We ran r²SCAN on TiCoNi2 in I4/mmm and found that its mean interband ε″ (800–2500 nm) is 27.
We ran r²SCAN on DyPt3B in P4mm and found that its mean interband ε″ (800–2500 nm) is 28.
When Mn2FePd5 in I4/mmm is calculated with r²SCAN, the mean interband ε″ (800–2500 nm) is 43.
We ran r²SCAN on LaHfRh in P4/nmm and found that its mean interband ε″ (800–2500 nm) is 19.
When Mg2Pd6B in P4/mmm is calculated with r²SCAN, the mean interband ε″ (800–2500 nm) is 39.
When La2Rh4AlGe3 in P-4m2 is calculated with r²SCAN, the mean interband ε″ (800–2500 nm) is 38.
When La2Rh2Si in C2/c is calculated with r²SCAN, the mean interband ε″ (800–2500 nm) is 36.
When Ca2NiGe3 in Fmmm is calculated with r²SCAN, the mean interband ε″ (800–2500 nm) is 19.
We ran r²SCAN on RhPtGe2 in Pmn2_1 and found that its mean interband ε″ (800–2500 nm) is 13.
We ran r²SCAN on NiSnTe in Pmn2_1 and found that its mean interband ε″ (800–2500 nm) is 20.
We ran r²SCAN on Hf3Pt2Si3 in Cmcm and found that its mean interband ε″ (800–2500 nm) is 25.
When Sr2Au2SbP in P-6m2 is calculated with r²SCAN+rVV10, the mean interband ε″ (800–2500 nm) is 5.5.